DFT results

R-Nb2O5 (C2/m)
functional: GGA-PBE
formation energy: -2.71 eV per atom
experimental value: Nb2O5 (phase not stated): formation enthalpy = -463.2 kcal/mol (298 K)

monoclinic V4MoWO16 (C2)
functional: r2SCAN meta-GGA
formation energy: -2.35 eV per atom

monoclinic Ti2SiGe (C2/m)
functional: GGA-PBEsol
formation energy: -0.57 eV per atom

triclinic SnSeS (P1)
functional: PBE+D3(BJ)
formation energy: -0.44 eV per atom

monoclinic B4P3N (Cm)
functional: MACE-MPA-0 (machine-learned potential)
formation energy: -0.26 eV per atom

orthorhombic Cs2Pb2Cl3Br3 (Amm2)
functional: SCAN
remark: doubtful: it includes the strain energy of another functional's geometry
formation energy: -1.66 eV per atom

triclinic Sn4S7O (P1)
functional: GGA-PBE
formation energy: -0.32 eV per atom

orthorhombic HInO2 (Pmn2_1)
functional: PBE+D4
remark: doubtful: it includes the strain energy of another functional's geometry
formation energy: -1.48 eV per atom

monoclinic TaSnS2Se2 (Pm), atomically thin sheet, 1 layer
functional: rev-vdW-DF2
formation energy: -0.60 eV per atom

SnGe4Si4C3 (Cm)
functional: GGA-PBE
formation energy: 0.39 eV per atom

monoclinic Ni2GeSi (P2_1)
functional: PET-OMat-S (machine-learned potential)
formation energy: -0.26 eV per atom

monoclinic Al5AsSb4 (Cm)
functional: PET-OMAD-S (machine-learned potential)
formation energy: -0.17 eV per atom

orthorhombic Zn2SeO (Cmmm)
functional: SevenNet-l3i5 (machine-learned potential)
formation energy: -0.94 eV per atom

monoclinic MgHgI4 (P2_1/m)
functional: PET-MAD-S 1.6+D3(BJ) (machine-learned potential)
formation energy: -1.00 eV per atom

rhombohedral Ga2NP (R3m)
functional: PBE+D3(BJ)
remark: doubtful: it includes the strain energy of another functional's geometry
formation energy: -0.23 eV per atom

cubic Rb4CaCd3Cl12 (Im-3m)
functional: SevenNet-l3i5+D3(BJ) (machine-learned potential)
formation energy: -1.79 eV per atom